rev-vdW-DF2//r2SCAN+rVV10 run on β-Si3N4(0001) with 6.0 Si-H and 6.0 NH per nm², RuO4 adsorbed, 1.50 nm² cell (remark: not checked against measurements; an electron probably moves on adsorption) finished: E_ads of the molecule (negative = bound) = -0.46 eV
B2GP-PLYP-D3(BJ)//ωB97X-D3(BJ) run on gaseous WO⁻, quartet, anion of: tungsten monoxide (remark: the doublet is spin-contaminated, so the true gap may differ much) finished: doublet–quartet electronic energy gap (ED − EQ) = 0.33 eV
transition-state theory on ωB97M-V//r2SCAN+rVV10 run on OH-terminated α-cristobalite SiO2(101) (single silanols, 4.9 OH/nm²), reaction O-H* + MoO2Cl2 → O-MoO2Cl* + HCl at a full inhibitor layer of (dimethylamino)trimethylsilane (bound by SiMe3(NMe2) + H* → SiC3H9* + C2H7N; 2.5 per nm²), less one molecule per cell,, at a gas pressure of 10 Pa, in a 1.63 nm² simulation cell (remark: not checked against measurements; with estimated vibrations) finished: lg(r_net / s⁻¹) per site, competing pathways excluded, T = 250 °C = -2.7, lg(r_net / s⁻¹) per site, competing pathways excluded, T = 400 °C = -2.4, lg(r_net / s⁻¹) per site, competing pathways excluded, T = 550 °C = -2.1
PBE0-D3(BJ)//ωB97X-D3(BJ) run on electron-attachment-induced cleavage of vapor-phase SnFCl2 into neutral SnCl2 and the atomic fluorine anion (remark: not checked against measurements) finished: thermochemical threshold at 0 K = -0.38 eV
ωB97M-V/C-PCM//B3LYP-D4 run on HF2⁻-mediated cleavage of the Si–O bond of SiF2-O in cyclic SiF2O(SiH2O)2, a molecular model of strained SiO2, in water, explicit solvation by 3 further H2O, 1 mol/L etchant, second pathway other than the lowest identified, proceeding associatively (remark: this method missed its lab check) finished: effective activation Gibbs energy at 25 °C (maximum rise above the lowest preceding minimum, reactants included) = 29.1 kJ mol⁻¹
r2SCAN + spin-orbit coupling + Boltzmann transport with a constant mean free path run on fluorite-type PtSn2 (Fm-3m), r2SCAN structure (remark: not checked against measurements) finished: orbital contribution to the transverse MR ratio (3-axis avg., B·λ = 100 T·nm) = 0.97 %, orbital contribution to the transverse MR ratio (3-axis avg., B·λ = 1000 T·nm) = 35 %, relative resistivity change from orbital motion in a longitudinal magnetic field, averaged over three axes at Bℓ = 100 T nm = 0.39 %, relative resistivity change from orbital motion in a longitudinal magnetic field, averaged over three axes at Bℓ = 1000 T nm = 8.2 %
ωB97X-D3(BJ) run on transition state for the gas-phase protolysis reaction TaBr5 + HI → TaBr4I + HBr, on the singlet surface finished: bond-breaking Ta···Br distance = 2.69 Å, Mayer bond index of the breaking Ta···Br bond = 0.66, bond-breaking H···I distance = 1.85 Å, Mayer bond index of the breaking H···I bond = 0.51, d(Ta–I) of the forming bond = 2.90 Å, Mayer's bond order for the nascent tantalum-iodine bond = 0.67
r2SCAN ΔSCF on r2SCAN+rVV10 geometries run on hydroxylated monoclinic HfO2(-111), with 2.3 terminal OH and 2.3 bridging OH per nm², surface Hf atom (bonded to 6 O, and to F of the adsorbate; 1.9 Å below the adsorbate-free surface's top heavy atom) beside intact adsorbed HF, coverage 0.76 per nm² (remark: its lab check passed, but had no case like this; its calibration, in a metal, may not carry over; at best metastable, as a reacted form is lower; less sure for a transition metal in a compound) finished: EB(Hf 4f7/2) (adsorbate-free surface E_vac = 0, calibrated to one experimental line) = 21.63 eV
a mean-field microkinetic model on optB88-vdW//rev-vdW-DF2 (worse than guessing on published processes) run on RhSi deposition by thermal ALD on (011)-oriented, silicon-terminated RhSi (isostructural with MnP, b < a < c) exposed to Rh(CH2CHCH2)3 and then SiH4 in each cycle, doses: 10 Pa for 2 s then 100 Pa for 10 s, with 5 s purges (remark: this model missed its lab check; growth from the precursor alone may be false; the precursor already loosens a ligand as it lands; the model has no sink for the precursor's carbon, so any that stays limits growth) finished: lower limit of the ALD temperature window (scanned from 50 to 400 °C) = 125 °C
LDA run on P42/nmc tetragonal Hf0.5Zr0.5O2, Gd on 6.25% of cation sites, compensating O vacancies on 1.56% of O sites, epitaxially strained to the (111) plane of the polar phase at -1% biaxial strain, in its own lowest-energy orientation, single Hf15Zr15Gd2O63 SQS (remark: the same calculation in r2SCAN+rVV10 missed its lab check; functionals disagree widely) finished: mean static dielectric constant at fixed strain = 43.4, strain-clamped static relative permittivity normal to the film, c axis at about 55° to the normal = 49.9, smallest eigenvalue of the static εr tensor at zero strain change = 26.0, median principal value of the static relative permittivity tensor, constant strain = 31.3, greatest principal value of the static relative permittivity tensor at zero strain change = 72.9
r²SCAN run on α-aluminium oxide, C_O, q = -2 (remark: such values missed their lab check) finished: initial-state O 1s core-level binding-energy shift relative to the perfect crystal (single atom 1.7 Å from the defect center, lower value of the 2 inequivalent sites at that distance) = -0.90 eV, initial-state O 1s core-level binding energy shift relative to the pristine crystal for an atom 1.7 Å from the defect center (higher value of 2 inequivalent site types at that distance) = -0.84 eV, ΔEB(O 1s) w.r.t. perfect bulk (initial-state approx., 1 atom, 2.2 Å from defect center) = -0.44 eV, O 1s binding-energy shift from the defect-free crystal in the initial-state approximation (average of 2 atoms 2.6 Å from the defect center) = -0.51 eV, ΔEB(O 1s) w.r.t. perfect bulk (initial-state approx., 1 atom, 3.0 Å from defect center) = -1.88 eV, ΔEB(O 1s) w.r.t. perfect bulk (initial-state approx., 1 atom, 3.3 Å from defect center) = -1.15 eV
ωB97M-V without VV10//ωB97X-D3(BJ) run on gaseous Ru(allyl)I(CO), name: (allyl)(carbonyl)iodoruthenium (remark: not checked against measurements) finished: α_iso (static, electronic) = 18.7 Å^3